Calculations on ZnCa2H6 (P4_2/mnm, No. 136) with HSEsol yield a mean atomic volume of 12.5 Å³ per atom.
Calculations on Sr26Zn12HfO40 (Cm) with r²SCAN yield a mean atomic volume of 15.1 Å³ per atom.
With r²SCAN, we obtain for Mo2AlB2 (P4/mbm) a shear modulus of 165 GPa and a tensile modulus of 412 GPa.
Calculations on SnTiO4 (Pbcn, No. 60) with r²SCAN yield a mean atomic volume of 11.1 Å³ per atom.
Calculations on Ta2AlGd2CsO10 (P2_1/c, No. 14) with a learned potential, on slabs that it relaxed and DFT didn't yield an area-weighted surface energy of the Wulff shape (MLIP-relaxed slabs, no DFT relaxation) of 0.70 J/m2, an area fraction of the dominant facet family in the Wulff shape (MLIP-relaxed slabs, no DFT relaxation) of 65 %, a Wulff shape flatness (MLIP-relaxed slabs, no DFT relaxation) of 3.48, an equilibrium morphology elongation (slabs optimised with an ML potential, not with DFT) of 1.02 and a sphericity Ψ of the Wulff construction from slabs optimized with a machine-learned interatomic potential and not with DFT of 0.70.
Calculations on SnHgCs2Se4 (P2/c, No. 13) with r²SCAN+rVV10 yield a magnetization M of 0.00 μB/atom.
Calculations on Rh2LaSi (Cmcm, No. 63) with r²SCAN yield a density of 8.21 g/cm3, an E_compound − E_competing phases of -31 meV/atom, a cohesive energy of 5.93 eV atom⁻¹ and a density of states at the Fermi energy of 0.40 per eV per atom.
Calculations on a (10-12)-oriented surface of Ni3Mn2Si (P6_3/mmc, No. 194) with r²SCAN yield a surface formation energy of 2.13 J/m2.
Calculations on Rh3Ni (P6_3/mmc, No. 194) with r²SCAN yield a bulk elastic modulus of 250 GPa.
Calculations on Sn-site In (In_Sn) in SnBaO2 (P2_1/c, No. 14) with the study of a defect (r²SCAN, along one configuration coordinate) yield a Huang-Rhys factor of the defect of 13.8 and a width of the acceptor-related luminescence band at room temperature of 0.48 eV.
Calculations on Be3TeSe2 (P3m1, No. 156) with r²SCAN+rVV10 yield a magnetization M of 0.00 μB/atom.
When BaSrTiO4 (phase not stated) is measured, the formation enthalpy is -2276.1 kJ/mol. Calculations on BaSrTiO4 (P4/nmm) with r²SCAN yield an E_form of -3.31 eV atom⁻¹.
Calculations on InPb2Te2Br (Cmcm, No. 63) with r²SCAN+rVV10 yield a density of 7.25 g/cm3 and a cohesive energy of 3.08 eV atom⁻¹.
Calculations on Ta3AsO10 (P1, No. 1) with r²SCAN yield an E_form of -2.58 eV atom⁻¹.
With r²SCAN, we obtain for monoclinic HfO2 an elongation of the equilibrium crystal habit of 1.05, a degree of flatness of the equilibrium particle shape of 1.12, a fraction of the Wulff shape covered by the predominant {hkl} family of 48 %, a Wulff-averaged surface energy of 1.40 J/m2, a nanoparticle formation energy (size 5 nm) of -3.666 eV atom⁻¹ and a sphericity of the equilibrium crystal shape of 0.89.
With r²SCAN, we obtain for Co6Gd2Ba2B6Br (I4/mmm, No. 139) a shear modulus of 67 GPa and a tensile modulus of 166 GPa.
With HSE06, we obtain for Ba6Sr4V6O25 (P1) a calculated Eg (direct) of 3.68 eV.
Calculations on SnCaSe2 (I4_1/amd, No. 141) with HSE06 yield a calculated Eg (direct) of 0.53 eV and a calculated band gap with SOC of 0.39 eV.
With r²SCAN, we obtain for NaHf3Zr6Al6C12Bi2 (R-3m, No. 166) an E_form of -0.70 eV atom⁻¹.
Calculations on Mo2TaCrO10 (P2_1/m, No. 11) with r²SCAN+U yield an E_compound − E_competing phases of 62 meV/atom.
With r²SCAN+rVV10, we obtain for Rh4AgIn5 (P4/m) a magnetization M of 0.00 μB/atom.
Calculations on Pt9Ir3Tm4 (Pm-3m, No. 221) with r²SCAN yield a mean atomic volume of 16.5 Å³ per atom.
Measurements on Fe (phase not stated) find a mean surface energy of 1.95 J/m² (solid-vapor surface). With r²SCAN, we obtain for a (10-11)-oriented surface of hcp Fe (P6_3/mmc, No. 194) (remark: perhaps lowered by a distortion) a surface formation energy of 1.56 J/m2.
With HSE06, we obtain for Al2GeO5 (C2/c) a calculated Eg (direct) of 6.16 eV and a calculated band gap with SOC of 6.14 eV.
With r²SCAN+U, we obtain for Ti5W7O20(PO4)8 (P-1) a mean atomic volume of 13.6 Å³ per atom.
Calculations on Re10VTiN6 (P-6m2, No. 187) with r²SCAN yield a shear modulus of 238 GPa and a tensile modulus of 596 GPa.
Calculations on a (31-3)-oriented surface of Al10Sr3Si2 (C2/m, No. 12) with r²SCAN yield a surface formation energy of 0.74 J/m2.
With r²SCAN+rVV10, we obtain for Bi2Ba7O12 (R32, No. 155) a density of 6.66 g/cm3, an E_compound − E_competing phases of -32 meV/atom and a cohesive energy of 5.04 eV atom⁻¹.
Calculations on Mo6BiY11Ba18O54 (P-1, No. 2) with r²SCAN yield a smallest principal value of the conduction-band effective mass tensor of 1.73 m₀, a largest principal value of the conduction-band effective mass tensor of 9.59 m₀, a splitting between the lowest and next conduction bands at the conduction band minimum of 0.14 eV, a smallest splitting between the lowest and next conduction bands near the conduction band minimum of 0.00 eV, an energy of the lowest opposite-spin conduction state above the conduction band minimum of 0.00 eV and a vertical energy spacing from the valence band edge to the next band below of 1.54 eV.
With r²SCAN, we obtain for a (331)-oriented surface of half-Heusler IrMnSb a surface formation energy of 1.29 J/m2.
With r²SCAN, we obtain for Mg8GdSr6BaO16 (Pm, No. 6) a density of 4.73 g/cm3, an E_compound − E_competing phases of 165 meV/atom and a cohesive energy of 5.19 eV atom⁻¹.
With r²SCANh, we obtain for Zr3GeO7 (C2/c, No. 15) a calculated band gap Eg of 3.44 eV.